Compound	Case	Theory	Remark	Result
gas-phase reaction Zr(NMe2)3(OAc) → Zr(NMe2)3 + OAc	-	a collision-limit estimate on ωB97M(2)//PBE0-D3(BJ)	not checked against measurements; the functionals disagree widely	log10 of an upper bound on the high-pressure rate constant in s⁻¹ at 200 °C -41.3; log10 of an upper bound on the high-pressure rate constant in s⁻¹ at 300 °C -30.6; log10 of an upper bound on the high-pressure rate constant in s⁻¹ at 400 °C -23.2
the gas-phase reaction [V(OMe)4]2 → 2 V(OMe)4	-	a collision-limit estimate on PBE0-D3(BJ)	not checked against measurements; a ground state's spin is unsure	log10 of an upper bound on the high-pressure rate constant in s⁻¹ at 200 °C 10.9; log10 of an upper bound on the high-pressure rate constant in s⁻¹ at 300 °C 12.5
gas-phase reaction AuBr → Au + Br	-	a collision-limit estimate on r²SCAN-D4//PBE0-D3(BJ)	not checked against measurements	log10 of an upper bound on the high-pressure rate constant in s⁻¹ at 200 °C -14.9; log10 of an upper bound on the high-pressure rate constant in s⁻¹ at 300 °C -9.8; log10 of an upper bound on the high-pressure rate constant in s⁻¹ at 400 °C -6.2
gas-phase reaction YCp2I → YCp2 + I	-	a collision-limit estimate on ωB97M-V//PBE0-D3(BJ)	not checked against measurements	log10 of an upper bound on the high-pressure rate constant in s⁻¹ at 200 °C -27.4; log10 of an upper bound on the high-pressure rate constant in s⁻¹ at 300 °C -19.7; log10 of an upper bound on the high-pressure rate constant in s⁻¹ at 400 °C -14.3
gas-phase reaction GeF4 → GeF3 + F	-	a collision-limit estimate on PBE0-D3(BJ)	not checked against measurements	log10 of an upper bound on the high-pressure rate constant in s⁻¹ at 200 °C -36.9; log10 of an upper bound on the high-pressure rate constant in s⁻¹ at 300 °C -27.3; log10 of an upper bound on the high-pressure rate constant in s⁻¹ at 400 °C -20.6
the gas-phase reaction BCl → B + Cl	-	a collision-limit estimate on PBE0-D3(BJ)	not checked against measurements	log10 of an upper bound on the high-pressure rate constant in s⁻¹ at 200 °C -40.7; log10 of an upper bound on the high-pressure rate constant in s⁻¹ at 300 °C -30.9; log10 of an upper bound on the high-pressure rate constant in s⁻¹ at 400 °C -24.0
gas-phase reaction LaBr3 → LaBr2 + Br	-	a collision-limit estimate on PBE0-D3(BJ)	not checked against measurements	log10 of an upper bound on the high-pressure rate constant in s⁻¹ at 200 °C -32.9; log10 of an upper bound on the high-pressure rate constant in s⁻¹ at 300 °C -24.2; log10 of an upper bound on the high-pressure rate constant in s⁻¹ at 400 °C -18.1
gas-phase reaction Cr(CO)4 → Cr(CO)3 + CO	-	a collision-limit estimate on PBE0-D3(BJ)	not checked against measurements; a ground state's spin is unsure	log10 of an upper bound on the high-pressure rate constant in s⁻¹ at 200 °C 3.4; log10 of an upper bound on the high-pressure rate constant in s⁻¹ at 300 °C 6.3; log10 of an upper bound on the high-pressure rate constant in s⁻¹ at 400 °C 8.3
the gas-phase reaction Mo(PF3)6 → Mo(PF3)5 + PF3	-	a collision-limit estimate on ωB97M-V//PBE0-D3(BJ)	not checked against measurements	log10 of an upper bound on the high-pressure rate constant in s⁻¹ at 200 °C 0.7; log10 of an upper bound on the high-pressure rate constant in s⁻¹ at 300 °C 4.2; log10 of an upper bound on the high-pressure rate constant in s⁻¹ at 400 °C 6.6
gas-phase reaction Mo(NtBu)2(NEtMe)2 → Mo(NtBu)2(NEtMe) + NEtMe	-	a collision-limit estimate on PBE0-D3(BJ)	not checked against measurements	log10 of an upper bound on the high-pressure rate constant in s⁻¹ at 200 °C -12.3; log10 of an upper bound on the high-pressure rate constant in s⁻¹ at 300 °C -6.5; log10 of an upper bound on the high-pressure rate constant in s⁻¹ at 400 °C -2.3
gas-phase reaction ZnH(hmds) → ZnH + hmds	hmds: bis(trimethylsilyl)amido	a collision-limit estimate on PBE0-D3(BJ)	not checked against measurements	log10 of an upper bound on the high-pressure rate constant in s⁻¹ at 200 °C -22.7; log10 of an upper bound on the high-pressure rate constant in s⁻¹ at 300 °C -15.5; log10 of an upper bound on the high-pressure rate constant in s⁻¹ at 400 °C -10.4
the gas-phase reaction Fe(CO)3 → Fe(CO)2 + CO	-	a collision-limit estimate on CCSD(T)//PBE0-D3(BJ)	not checked against measurements; a large T1 diagnostic; the program warned about an electronic state	log10 of an upper bound on the high-pressure rate constant in s⁻¹ at 200 °C 2.5; log10 of an upper bound on the high-pressure rate constant in s⁻¹ at 300 °C 5.1; log10 of an upper bound on the high-pressure rate constant in s⁻¹ at 400 °C 6.9